When the (103) surface plane of tetragonal AcPb2Br2F5 (P4/nmm, #129) is calculated with r2SCAN+rVV10, the surface energy is 0.56 J/m².

We ran r2SCAN on the (021) surface of LiWO2 (P-1) and found that its surface energy is 1.74 J/m².

When the (112) surface plane of orthorhombic Ga8Ho3 (Immm, #71) is calculated with r2SCAN, the surface energy is 0.94 J/m².

We ran r2SCAN on the (311) surface plane of cubic Ga13Cs6Ge13As8 (F-43m, #216) and found that its surface energy is 0.53 J/m².

We ran r2SCAN on the (100) surface plane of orthorhombic BeGeAs2 (Pca21, #29) and found that its surface energy is 0.96 J/m².

We ran PBEsol on the (001) surface plane of orthorhombic AlRuTi2 (Pmma, #51) and found that its surface energy is 1.78 J/m².

We ran r2SCAN on the (10-10) surface of AcAl3 (P63/mmc) and found that its surface energy is 0.95 J/m².

When the (11-23) surface of Ag3InSb2S6 (R3) is calculated with r2SCAN+rVV10, the surface energy is 0.40 J/m².